Simulation summary

aluminum nitride (AlN), C_{N}–v_{N} center, net charge 0 e by r2SCAN meta-GGA (remark: such values missed their lab check) => initial-state ΔEB(N 1s) w.r.t. perfect crystal (avg. of 2 atoms at r = 2.7 Å from defect center, lower-valued of 2 site types at this r) -0.04 eV, initial-state N 1s core-level shift (CLS, binding-energy scale) from pristine bulk for one atom in the shell 2.7 Å from the defect center, higher in value of the shell's 2 site classes 0.10 eV, initial-state chemical shift of the N 1s binding energy with respect to the defect-free host, averaged over 2 atoms located 3.4 Å from the center of the defect 0.23 eV, N 1s XPS binding energy shift from the pristine host (initial-state approximation, one atom 3.7 Å away from the defect center) 0.19 eV, initial-state chemical shift of the N 1s binding energy with respect to the defect-free host, averaged over 2 atoms located 4.4 Å from the center of the defect 0.22 eV
β-silicon nitride, Au_{Si}, net charge -1 e by r2SCAN meta-GGA (remark: such values missed their lab check; the ground state's spin is unsure) => N 1s XPS binding energy shift from the pristine host (initial-state approximation, one atom 3.4 Å away from the defect center) -0.59 eV, Si 2p XPS binding energy shift from the pristine host (initial-state approximation, one atom 3.4 Å away from the defect center) -0.67 eV
gallium nitride (GaN), Mg_{Ga}–Hᵢ center, net charge 0 e by r2SCAN meta-GGA (remark: such values missed their lab check) => N 1s XPS binding energy shift from the pristine host (initial-state approximation, one atom 0.6 Å away from the defect center) 0.72 eV, initial-state ΔEB(N 1s) w.r.t. perfect crystal (avg. of 2 atoms at r = 3.0 Å from defect center, lower-valued of 2 site types at this r) -0.72 eV, initial-state N 1s core-level shift (CLS, binding-energy scale) from pristine bulk for one atom in the shell 3.0 Å from the defect center, higher in value of the shell's 2 site classes -0.67 eV, initial-state chemical shift of the N 1s binding energy with respect to the defect-free host, averaged over 4 atoms located 3.4 Å from the center of the defect 0.14 eV
cubic boron nitride, Nᵢ, net charge -1 e by r2SCAN meta-GGA (remark: such values missed their lab check) => N 1s XPS binding energy shift from the pristine host (initial-state approximation, one atom 0.0 Å away from the defect center) -3.58 eV, N 1s XPS binding energy shift from the pristine host (initial-state approximation, one atom 1.3 Å away from the defect center) -3.57 eV, initial-state chemical shift of the N 1s binding energy with respect to the defect-free host, averaged over 4 atoms located 2.3 Å from the center of the defect -0.98 eV, initial-state chemical shift of the N 1s binding energy with respect to the defect-free host, averaged over 4 atoms located 2.6 Å from the center of the defect -0.55 eV